Task: estimate the HISS result for a neutral palladium-site vacancy in RbPdCuF<sub>5</sub> (space group No. 74) (32-atom supercell).
Answer: total spin magnetic moment of the cell 4 μB and largest local magnetic moment (spin contribution) 0.862 μB

Task: estimate the r2SCAN+D4 result for In<sub>2</sub>AlPSb<sub>2</sub> (space group No. 8).
Answer: theoretical largest spacing between adjacent energy levels near the Fermi level 0.609 eV and theoretical HOMO-LUMO energy gap ΔE<sub>HL</sub> 0.609 eV

Q: What does PBEsol give for SnSi7C8 (space group Pmm2) (remark: doubtful)?
A: The mean clamped-ion dielectric constant is 7.452 and the direction-averaged n(0) is 2.730.

Task: estimate the HSE06 result for Ba<sub>5</sub>Se<sub>2</sub>S<sub>2</sub>Te (space group No. 71).
Answer: V/N 36.4 Å3/atom

Task: estimate the HSE06 result for In substituting for Al (next to 2 As and 2 P) in Ga2AlP2As (space group Pmm2) (1 in 4).
Answer: theoretical largest spacing between adjacent energy levels near the Fermi level 1.995 eV and theoretical HOMO-LUMO energy gap ΔE<sub>HL</sub> 1.995 eV

Task: estimate the PBEsol result for TaNb3Ir2Al6 (space group P3m1).
Answer: V/N 15.2 Å3/atom

Task: estimate the r2SCAN result for MgYCu<sub>2</sub> (space group No. 225).
Answer: DOS near E<sub>F</sub> (about ±0.4 eV) 0.625 states/eV per atom

Q: What does r2SCAN give for a Pt<sub>3</sub>Cu<sub>4</sub>(100) slab (space group No. 139) (slab thickness = 5.5 Å)?
A: The surface energy is 1.86 J m⁻².

Q: What does r2SCAN+D3(BJ)-ATM+SOC give for the (100) surface of BaAu4As2 (space group C2/m) (4.0 Å film)?
A: The DOS near E<sub>F</sub> (about ±0.2 eV) is 0.412 states/eV per atom.

Task: estimate the r2SCAN result for rhodium on the tin site in A15 V<sub>3</sub>Sn (space group No. 223) (1 out of 8).
Answer: a 4.911 angstrom, average of the 12 shortest interatomic distances from the doping site 2.678 angstrom and relative change in volume per atom -1.459 %

Task: estimate the r2SCAN result for CsFeI<sub>2</sub>Br (space group No. 12).
Answer: V/N 42.5 Å3/atom

Q: What does MS0 give for chlorine on the tellurium site (6-fold site) in Nb<sub>3</sub>Te<sub>4</sub> (space group No. 176) (1 out of 16) (remark: doubtful: it includes the strain energy of another functional's geometry)?
A: The energy of substitution is 0.10 eV.

Q: What does PBEsol give for a Sr<sub>3</sub>RhN<sub>3</sub>(0001) slab (space group No. 176) (slab thickness = 7.9 Å)?
A: The DOS near E<sub>F</sub> (about ±0.2 eV) is 0.785 states/eV per atom.

Task: estimate the r2SCAN+SOC result for V substituting for Ti in TiMo3Si2C6 (space group P3m1) (1 in 4).
Answer: energy of substitution 0.60 eV

Task: estimate the HSE12 result for BaSn<sub>2</sub>O<sub>3</sub> (space group No. 74).
Answer: theoretical minimum direct energy gap 1.640 eV

Q: What does HSE06 give for BaSr<sub>2</sub>Zn<sub>3</sub>O<sub>6</sub> (space group No. 5)?
A: The bulk modulus B<sub>0</sub> is 96 GPa.